DFT results

1. B4CoFeNi2 (space group Pmm2, orthorhombic), ordered Pmm2 structure with 40% unlike-atom pairs: LDA (remark: doubtful: it includes the strain energy of another functional's geometry) energy per atom referenced to the Pmm2-ordered phase with 60% unlike pairs -2.996 meV/atom